First-principles data

D022 VNi3, [100], [001] shear strain component = +1.12% by PET-OMat-S (machine-learned potential) -> energy relative to the unstrained cell 0.567 meV/atom, shear stress 1.461 GPa
WSnO4 [Pnna], +0.75% biaxial strain in the (100) plane by DFT (PBEsol) -> energy relative to the unstrained cell 0.838 meV/atom, mean in-plane stress, positive in tension 1.279 GPa
tetragonal ZnHfN2 [No. 122], +2.4% equibiaxial strain in (001), other strain components zero by DFT (PBEsol) -> energy relative to the unstrained cell 14.18 meV/atom, mean in-plane stress, positive in tension 6.790 GPa
monoclinic PbN3Cl [No. 11], +0.8% [001] uniaxial strain by SevenNet-l3i5 (machine-learned potential) (remark: doubtful: it relaxed to a cell whose proportions differ from the given one's by over 8%) -> energy relative to the unstrained cell 0.079 meV/atom, uniaxial stress, positive in tension 0.168 GPa